Simulation summary

DFT (PBEsol) run on Ti3Pt in Pm-3n finished: Poisson's ratio (Voigt–Reuss–Hill average) = 0.334, polycrystalline P-wave velocity = 5.326 km s⁻¹, polycrystalline transverse sound velocity = 2.662 km s⁻¹, elastic Debye temperature θD = 357.2 K
DFT (PBEsol) run on Al6Mn2YLa in Fm-3m, no. 225 finished: Poisson's ratio (Voigt–Reuss–Hill average) = 0.264, polycrystalline P-wave velocity = 6.073 km s⁻¹, polycrystalline transverse sound velocity = 3.439 km s⁻¹, elastic Debye temperature θD = 427.7 K
SOGGA run on A15 Mo3Sn in Pm-3n finished: Poisson's ratio (Voigt–Reuss–Hill average) = 0.291, polycrystalline P-wave velocity = 6.162 km s⁻¹, polycrystalline transverse sound velocity = 3.347 km s⁻¹, elastic Debye temperature θD = 440.1 K
DFT (PBEsol) run on Ir2FeMo in Pmmm, no. 47, on the lattice of CrFeIr2 finished: Poisson's ratio (Voigt–Reuss–Hill average) = 0.285, polycrystalline P-wave velocity = 6.333 km s⁻¹, polycrystalline transverse sound velocity = 3.473 km s⁻¹, elastic Debye temperature θD = 494.4 K
HSE06 hybrid DFT run on In4CdLi3La4Mg4 in P-43m, no. 215 finished: Poisson's ratio (Voigt–Reuss–Hill average) = 0.267, polycrystalline P-wave velocity = 3.895 km s⁻¹, polycrystalline transverse sound velocity = 2.197 km s⁻¹, elastic Debye temperature θD = 247.1 K
SG4 run on Al3ScN4 in P-43m, no. 215 finished: Poisson's ratio (Voigt–Reuss–Hill average) = 0.316, polycrystalline P-wave velocity = 9.320 km s⁻¹, polycrystalline transverse sound velocity = 4.839 km s⁻¹, elastic Debye temperature θD = 717.9 K
r2SCAN meta-GGA run on MgCu2-type Ni2Sc finished: Poisson's ratio (Voigt–Reuss–Hill average) = 0.310, polycrystalline P-wave velocity = 6.058 km s⁻¹, polycrystalline transverse sound velocity = 3.179 km s⁻¹, elastic Debye temperature θD = 445.9 K
r2SCAN meta-GGA run on Y2CaO4 in Fd-3m, no. 227, on the lattice of CaLa2O4 finished: Poisson's ratio (Voigt–Reuss–Hill average) = 0.189, polycrystalline P-wave velocity = 5.668 km s⁻¹, polycrystalline transverse sound velocity = 3.511 km s⁻¹, elastic Debye temperature θD = 434.7 K
r2SCAN meta-GGA run on SrSiS3 in Pm-3m, no. 221 finished: Poisson's ratio (Voigt–Reuss–Hill average) = 0.263, polycrystalline P-wave velocity = 6.132 km s⁻¹, polycrystalline transverse sound velocity = 3.475 km s⁻¹, elastic Debye temperature θD = 422.6 K
DFT (PBEsol) run on Ga2Sc6N in Fm-3m, no. 225 finished: Poisson's ratio (Voigt–Reuss–Hill average) = 0.220, polycrystalline P-wave velocity = 6.185 km s⁻¹, polycrystalline transverse sound velocity = 3.704 km s⁻¹, elastic Debye temperature θD = 463.7 K
r2SCAN meta-GGA run on Cu2PtMn in P4/mmm, no. 123 finished: Poisson's ratio (Voigt–Reuss–Hill average) = 0.314, polycrystalline P-wave velocity = 4.764 km s⁻¹, polycrystalline transverse sound velocity = 2.483 km s⁻¹, elastic Debye temperature θD = 349.4 K
DFT (PBEsol) run on Ni4EuSb2 in I4/mcm, no. 140 finished: Poisson's ratio (Voigt–Reuss–Hill average) = 0.372, polycrystalline P-wave velocity = 4.398 km s⁻¹, polycrystalline transverse sound velocity = 1.984 km s⁻¹, elastic Debye temperature θD = 263.9 K
BLYP run on perovskite TaKO3 finished: Poisson's ratio (Voigt–Reuss–Hill average) = 0.224, polycrystalline P-wave velocity = 7.103 km s⁻¹, polycrystalline transverse sound velocity = 4.237 km s⁻¹, elastic Debye temperature θD = 588.5 K; vs expt.: Poisson's ratio 0.27, Debye temperature 594 K (cubic perovskite, from elastic constants, low-temperature limit)
DFT (PBEsol) run on TaLi3O4 in I-43m, no. 217 finished: Poisson's ratio (Voigt–Reuss–Hill average) = 0.239, polycrystalline P-wave velocity = 5.624 km s⁻¹, polycrystalline transverse sound velocity = 3.292 km s⁻¹, elastic Debye temperature θD = 517.9 K
DFT (PBEsol) run on Bi3Ga4N in Pm-3m, no. 221 finished: Poisson's ratio (Voigt–Reuss–Hill average) = 0.370
r2SCAN meta-GGA run on ZrBa6O8 in Fm-3m, no. 225 finished: Poisson's ratio (Voigt–Reuss–Hill average) = 0.278, polycrystalline P-wave velocity = 4.955 km s⁻¹, polycrystalline transverse sound velocity = 2.747 km s⁻¹, elastic Debye temperature θD = 331.0 K
DFT (PBEsol) run on Sr2NbIrO6 in Fm-3m finished: Poisson's ratio (Voigt–Reuss–Hill average) = 0.328, polycrystalline P-wave velocity = 6.367 km s⁻¹, polycrystalline transverse sound velocity = 3.219 km s⁻¹, elastic Debye temperature θD = 462.9 K
WC run on PdK2H6 in Fm-3m, no. 225 finished: Poisson's ratio (Voigt–Reuss–Hill average) = 0.253, polycrystalline P-wave velocity = 3.424 km s⁻¹, polycrystalline transverse sound velocity = 1.970 km s⁻¹, elastic Debye temperature θD = 265.6 K
HSE06 hybrid DFT run on PbRhTiLi in F-43m, no. 216 finished: Poisson's ratio (Voigt–Reuss–Hill average) = 0.332, polycrystalline P-wave velocity = 4.585 km s⁻¹, polycrystalline transverse sound velocity = 2.298 km s⁻¹, elastic Debye temperature θD = 305.9 K
r2SCAN meta-GGA run on CsAsCl6 in F-43m, no. 216, on the lattice of CsVCl6 finished: Poisson's ratio (Voigt–Reuss–Hill average) = 0.334, polycrystalline P-wave velocity = 2.116 km s⁻¹, polycrystalline transverse sound velocity = 1.056 km s⁻¹, elastic Debye temperature θD = 110.0 K
r2SCAN meta-GGA run on Pd5La in F-43m, no. 216 finished: Poisson's ratio (Voigt–Reuss–Hill average) = 0.381, polycrystalline P-wave velocity = 4.175 km s⁻¹, polycrystalline transverse sound velocity = 1.832 km s⁻¹, elastic Debye temperature θD = 234.9 K
DFT (PBEsol) run on SnS2 in Fd-3m, no. 227 finished: Poisson's ratio (Voigt–Reuss–Hill average) = 0.230, polycrystalline P-wave velocity = 4.201 km s⁻¹, polycrystalline transverse sound velocity = 2.488 km s⁻¹, elastic Debye temperature θD = 288.0 K
r²SCAN+D3(BJ) run on In2SeS in P21/m (remark: doubtful) finished: Poisson's ratio (Voigt–Reuss–Hill average) = 0.269
r2SCAN meta-GGA run on In4CdZn3La4Mg4 in P-43m, no. 215 finished: Poisson's ratio (Voigt–Reuss–Hill average) = 0.344, polycrystalline P-wave velocity = 3.568 km s⁻¹, polycrystalline transverse sound velocity = 1.739 km s⁻¹, elastic Debye temperature θD = 198.9 K